PBEsol+U gives TiLa<sub>2</sub>CaO<sub>6</sub> (R3, rhombohedral) (at the lattice parameters of CaLa<sub>2</sub>HfO<sub>6</sub>) a calculated band gap of 3.74 eV.
PBE0 predicts that PbPdYLi (F-43m, cubic) has a calculated band gap of 1.01 eV.
HSEsol predicts that wurtsalt ZrZnN<sub>2</sub> (biaxial ε<sub>∥</sub> = +3%, (0001) plane) has a calculated band gap of 3.15 eV.
hybrid DFT (HSE06) predicts that AlPrO<sub>3</sub> (R-3c, rhombohedral) (remark: doubtful) has a calculated band gap of 4.70 eV.
hybrid DFT (HSE06) predicts that WMo2 (Fmmm) has a calculated band gap of 0.00 eV.
hybrid DFT (HSE06) gives Ti<sub>2</sub>CSi (Pmc2<sub>1</sub>, orthorhombic) a calculated band gap of 0.00 eV.
HISS predicts that VMoB<sub>4</sub> (Immm, orthorhombic) has a calculated band gap of 0.00 eV.
DFT (r2SCAN) predicts that ZnLiCsS<sub>2</sub> (I-4m2, tetragonal) has a calculated band gap of 3.19 eV.
r2SCAN+SOC predicts that Al<sub>2</sub>GaBSb<sub>4</sub> (Pm, monoclinic) has a calculated band gap of 0.30 eV.
hybrid DFT (HSE06) gives Al<sub>3</sub>In<sub>3</sub>Sb<sub>2</sub>As<sub>4</sub> (P3m1, trigonal) (biaxial ε<sub>∥</sub> = -3%, (11-20) plane) a calculated band gap of 0.91 eV.
DFT (LDA) gives Mg3Sb2 (P-3m1) (+1.5% uniaxial strain along [0001], other dimensions held) (remark: doubtful: the gap is so narrow that the bands may be crossed or inverted) a calculated band gap of 0.06 eV. In the lab, unstrained Mg3Sb2 (α, P-3m1) shows a band gap of 0.82 eV (298 K).
hybrid DFT (HSE06) gives RbKZn2Bi2 (P-3m1) a calculated band gap of 0.00 eV.
hybrid DFT (HSE06) gives SrBa<sub>2</sub>SO<sub>6</sub> (Fm-3m, cubic) a calculated band gap of 5.55 eV.
DD-RSH-CAM predicts that Bi<sub>3</sub>AgO<sub>6</sub> (P2/m, monoclinic) has a calculated band gap of 1.91 eV.
DFT (LDA) predicts that YAuO<sub>2</sub> (P6<sub>3</sub>/mmc, hexagonal) has a calculated band gap of 0.00 eV.
r2SCAN+rVV10 predicts that GaTaY (P4/nmm, tetragonal) has a calculated band gap of 0.00 eV.
hybrid DFT (HSE06) predicts that HgCd<sub>4</sub>S<sub>4</sub>Te (Imm2, orthorhombic) (biaxial ε<sub>∥</sub> = +1%, (001) plane) has a calculated band gap of 1.14 eV.
HISS gives Cr3N (P-6m2) a calculated band gap of 0.00 eV.
hybrid DFT (HSE06) predicts that InAu<sub>4</sub>Pd (P-1, triclinic) has a calculated band gap of 0.00 eV.
PBE0 gives monoclinic Ca6SeSTe4 (C2/m) a calculated band gap of 2.92 eV.
DD-r2SCANH predicts that HgCd<sub>2</sub>S<sub>3</sub> (Cmc2<sub>1</sub>, orthorhombic) has a calculated band gap of 1.93 eV.
DSH gives TiPb<sub>2</sub>F<sub>8</sub> (C2/m, monoclinic) a calculated band gap of 6.56 eV.
hybrid DFT (HSE06) gives CaRh2GaGe (I4mm) a calculated band gap of 0.00 eV.
DD-r2SCANH gives Bi2O2S (P-3m1) (-2% biaxial strain in the (0001) plane) a calculated band gap of 2.41 eV.